First-principles data

We ran PBEsol on HfO2, tetragonal, S.G. P42/nmc, 6.25% of cation sites occupied by Si (in-plane lattice fixed to the polar phase's (111) plane at -1% biaxial strain, most stable orientation of this phase, one Hf30Si2O64 special quasirandom structure) (remark: the same calculation in r2SCAN+rVV10 missed its lab check; the tetragonal cell is distorted, and is tetragonal only on average) and found that its energy relative to the polar orthorhombic Pca2_1 film is -25.3 meV per formula unit.
When the Be–Mg complex (Be_Al–Mg_Al) in aluminum nitride (charge 0, C1 symmetry, atom: the defect's Be, with 3 N as neighbours) is calculated with RPBE at r2SCAN's lattice, the highest single-atom vibrational wavenumber with all other atoms frozen is 630 cm⁻¹.
When Mn impurity in copper dialuminide in I4/mcm, No. 140 (rich limits from the elemental reference phases or the onset of spontaneous vacancy formation, neglecting secondary compound phases) is calculated with PBEsol on r2SCAN geometries (remark: the same calculation in r2SCAN missed its lab check; this route is in doubt), the Cu-rich equilibrium activation enthalpy of diffusion via V_Al, with its most stable site as the zero of energy is 1.98 eV and the equilibrium activation energy Q for diffusion via Al vacancies in the Al-rich limit, measured from its lowest-energy site is 3.02 eV.
When an unsupported (101) slab of rutile GeO2 (space group P42/mnm) containing 6 cation layers ((2×1) cell, 1 H2O(ads)/46 Å² on each side) is calculated with r2SCAN on r2SCAN+rVV10 geometries (remark: not checked against measurements), the energy relative to bulk rutile (P42/mnm) and isolated H2O at 0 K is 297.5 meV per cation.
When an In atom (bonded to 5 O; 2.42 Å from the defect) at interstitial H (charge +1; as a hydroxyl; nearest metals Zn at 2.4 Å, In at 2.4 Å, Zn at 2.6 Å, Ga at 2.7 Å and Zn at 2.9 Å) in amorphous In-Ga-Zn-O (In:Ga:Zn = 2:2:1) is calculated with HSE06 on r2SCAN geometries (remark: such values missed their lab check, which had only other elements; a learned potential made the glass), the ¹¹⁵In C_Q is -312 MHz.
We ran r2SCAN on Ca-doped m-Hf0.5Zr0.5O2 (P21/c), 3.12 cat% Ca, with 1.56% compensating O vacancies (in-plane lattice fixed to the polar phase's (001) plane at +1% biaxial strain, most stable orientation of this phase, one Zr16Hf15CaO63 special quasirandom structure) (remark: not checked against measurements) and found that its calculated VBM–CBM gap (counting any defect levels) is 4.28 eV.
We ran scalar-relativistic PBE0 on an isolated pair of neutral B and Ir atoms (lowest electronic state found, classical scattering by the repulsive part of the potential, by centre-of-mass energy) (remark: not checked against measurements) and found that its transport cross section at 100 eV is 2.49 Å², its transport cross section at 300 eV is 1.50 Å², its transport cross section at 1000 eV is 0.729 Å² and its transport cross section at 3000 eV is 0.334 Å².
We ran HSE06-D3(BJ)//r2SCAN+rVV10 on a neutral N atom on C's site in H-covered 4H-SiC(000-1) (0.98 nm² cell) (remark: r2SCAN+rVV10 missed its lab check; its electronic state is in doubt) and found that its segregation energy from the fifth atomic layer to the top atomic layer (negative if favourable) is 0.64 eV.
When the ligand transfer F* + Hhfac → hfac* + HF, which hands hfac to a top Y atom (originally bonded to 8 F) on YF3(010) (1.66 nm² cell) is calculated with ωB97M-V//r2SCAN+rVV10 (remark: not checked against measurements; the product has a lower form), the net reaction energy including product desorption, relative to the separated reactants is 0.08 eV and the desorption energy of the gaseous reaction product is 0.70 eV.
We ran r2SCAN on F-covered bcc Mo(100) (8.2 F/nm², random deposition followed by annealing) (configurational average (2 samples), supercell area A = 159 Å²) (remark: not checked against measurements; the bare face reconstructs in this cell) and found that its fraction of reflected electrons with conserved in-plane wavevector is 0.61 and its electron band-switching probability on reflection is 0.40.
We ran LC-ωPBE-D3(BJ)/SMD//B3LYP-D4 on bond-breaking attack by two HF on the Si–C bond of the low-k SiOCH model cluster Si(OSiH3)3–CH3 in water (extra explicit H2O: 3, etchant: 1 mol/L, preassociated, mechanism: associative) (remark: this method missed its lab check) and found that its Gibbs free energy of the reactant complex relative to the separated reactants at 25 °C is 35.8 kJ/mol, its ΔG at 25 °C from the separated reactants to the first transition state (Si–F bond formation with hydrogen transfer) is 88.5 kJ/mol, its ΔGIM relative to the sum of the isolated reactants (adduct intermediate, T = 25 °C) is 76.8 kJ/mol, its Gibbs energy at 25 °C of the second activated complex (Si–C bond scission and 2 hydrogen transfers) taking the separated reactants as zero is 181.7 kJ/mol and its relative free energy of the product complex (PC) at 25 °C, with the sum of the isolated reactants set to zero is -57.7 kJ/mol.
When Ni(cyclo[CCHCHCHCH])Cp adsorbed on Si-terminated NiSi2(111) is calculated with RPBE//rev-vdW-DF2 (remark: the same calculation in rev-vdW-DF2 missed its lab check), the formation energy relative to Ni(s), CH4(g) and H2(g) is 13.57 eV.
When the reaction cyclo[C(CH2CH3)(Si)CHCHCHCH]* → (EtCp)* + Si* on Si-terminated CoSi2(111) is calculated with rev-vdW-DF2, the r(C···Si) of the scissile bond in the transition structure is 2.43 Å, the absolute value of the transition-state imaginary frequency, frozen slab is 142 cm⁻¹, the Bader charge on the adsorbate in the transition state (net) is 0.08 e and the ZPE correction to the forward barrier is -0.05 eV.
When a free-standing 0.61 nm diameter [110] nanowire of Al3Ti in I4/mmm (D022 structure, 10 atoms per repeat, as Al7Ti3) is calculated with PBEsol on rescaled r2SCAN geometries (remark: not checked against measurements), the energy per atom relative to the bulk crystal at 0 K (excess atoms referenced to Ti metal) is 1.374 eV atom⁻¹ and the excess energy normalised by nominal surface area (T = 0 K, extra atoms referred to titanium metal) is 2.14 J m⁻².
We ran PBE0-D3(BJ) on gaseous CoCl2(py) (py: pyridine) and found that its magnitude of the dipole moment is 8.07 D, its E_HOMO is -7.46 eV, its calculated H-L gap is 5.02 eV, its zero point energy is 246.0 kJ/mol, its standard molar entropy at 298 K is 425 J/(mol K) and its harmonic wavenumber of the most intense infrared absorption is 438 cm⁻¹.
When an O vacancy holding one H in amorphous In-Ga-Zn oxide (In:Ga:Zn = 3:2:1) (mean over 4 sites with 2 In + 2 Ga around the site, Fermi level at the conduction band minimum, against ½O2 and ½H2) is calculated with HSE06 (remark: a learned potential made the glass; not checked against measurements; some of its traps are shallow in r2SCAN, and may ionise in a larger cell), the E_form, charge state -1 is 4.75 eV.